DFT results

the reaction Co(iPr-amd)* + H* → Co* + HiPr-amd* on Co/Si-terminated CoSi2(110), HiPr-amd: N,N'-diisopropylacetamidine, iPr-amd: N,N'-diisopropylacetamidinate | rev-vdW-DF2 | stretched Co-N bond length in the TS geometry (bond breaking) 2.07 Å | TS N···H distance (bond formation) 1.41 Å | ν_imag of the transition state (magnitude, slab frozen) 1070 1/cm | net Bader charge of the adsorbate at the transition state -0.41 e | zero-point energy correction to the forward activation energy -0.07 eV
the reaction Co(Me-amd)2* + H* → Co(Me-amd)* + HMe-amd* on Co/Si-terminated CoSi(100) precovered with 10.2 H per nm², 1.56 nm² cell, HMe-amd: N,N'-dimethylacetamidine, Me-amd: N,N'-dimethylacetamidinate | rev-vdW-DF2 (remark: DFT didn't follow the whole path) | stretched Co-N bond length in the TS geometry (bond breaking) 2.90 Å | TS N···H distance (bond formation) 1.34 Å | ν_imag of the transition state (magnitude, slab frozen) 1074 1/cm | net Bader charge of the adsorbate at the transition state -0.60 e | zero-point energy correction to the forward activation energy -0.07 eV
Co(Me-amd)(a) + O(a) → Co(a) + CH3NC(CH3)(O)NCH3(a) on Co(0001), Me-amd: N,N'-dimethylacetamidinate | rev-vdW-DF2 | stretched Co-N bond length in the TS geometry (bond breaking) 3.72 Å | TS C···O distance (bond formation) 1.66 Å | ν_imag of the transition state (magnitude, slab frozen) 307 1/cm | net Bader charge of the adsorbate at the transition state -1.36 e | zero-point energy correction to the forward activation energy -0.06 eV